Simulation summary

compound & space group & case & method & remark & result \\
\hline
Gd2IrO5 & Immm & - & r²SCAN & - & D$_{calc}$ 7.78 g cm⁻³; energy above the convex hull of competing phases 172 meV atom⁻¹; cohesive energy 6.20 eV/atom; total density of states (TDOS) at E$_F$ 0.18 per eV per atom \\
rhombohedral Al$_3$RhO$_6$ & R-3 & - & r²SCAN+rVV10 & - & formation enthalpy -2.63 eV/atom \\
Sc2Te3 & R-3c & - & HSE06 & - & calculated bandgap energy 0.99 eV \\
Li2BaFeAlAs3 & Pmmn & - & r²SCAN & - & maximum on-site magnetic moment 2.92 Bohr magnetons; saturation magnetisation μ_0M_s 0.00 T; Fermi-level spin polarization magnitude 0.00 %; energy gain of the FM state over the most stable alternative spin configuration -338 meV per magnetic atom \\
orthorhombic Ge$_2$Bi$_5$ & Pmmn & - & r²SCAN+rVV10 & - & atomic volume 31.7 Å³/atom \\
cubic Fe$_{11}$Co$_2$Pd$_3$ & Pm-3m & (100) slab & r²SCAN & - & specific surface energy 2.25 J m⁻² \\
tetragonal MnIr$_2$O$_5$ & P4$_2$/mnm & - & r²SCAN+U & - & D$_{calc}$ 9.49 g cm⁻³; energy above the convex hull of competing phases 209 meV atom⁻¹; total density of states (TDOS) at E$_F$ 0.25 per eV per atom \\
tetragonal Tb$_3$V & P4/mmm & - & r²SCAN & - & D$_{calc}$ 7.91 g cm⁻³; energy above the convex hull of competing phases 208 meV atom⁻¹; total density of states (TDOS) at E$_F$ 0.84 per eV per atom \\
CoGaNbO6 & P-1 & - & r²SCAN+U & - & calculated smallest direct band-gap energy E$_g$,dir 0.19 eV \\
monoclinic La$_2$V$_2$Ge$_3$ & P2/m & - & r²SCAN & - & D$_{calc}$ 6.60 g cm⁻³; energy above the convex hull of competing phases 58 meV atom⁻¹; cohesive energy 4.78 eV/atom; total density of states (TDOS) at E$_F$ 0.61 per eV per atom \\
ErFe4Si2 & Pnnm, #58 & spin-unpolarized & r²SCAN & 4f levels left out & calculated bandgap energy 0.00 eV \\
orthorhombic RbTlI$_2$Br$_2$ & Ama2 & - & derived from DFT (r²SCAN) & - & starting DFT (r2SCAN) gap for G0W0 2.34 eV \\
monoclinic In$_3$C & P2$_1$/m & - & r²SCAN & - & formation enthalpy 0.02 eV/atom \\
Sc2Co3Ni5 & R-3m & - & r²SCAN & - & maximum on-site magnetic moment 1.92 Bohr magnetons; saturation magnetisation μ_0M_s 0.56 T; Fermi-level spin polarization magnitude 49 %; energy gain of the FM state over the most stable alternative spin configuration 4 meV per magnetic atom \\
InGaSb4 & P3m1 & - & r²SCAN+rVV10 & - & formation enthalpy -0.11 eV/atom \\
triclinic FePdSnGeS$_4$ & P-1 & - & r²SCAN+rVV10 & - & magnetic moment per atom 0.00 μB per atom \\